Calculated properties

According to ωB97X-D3(BJ), gaseous Ti(OMe)3(SMe)⁻ (doublet, anion of: (methanethiolato)trimethoxotitanium) has a widest O–Ti–S angle of 106 degrees.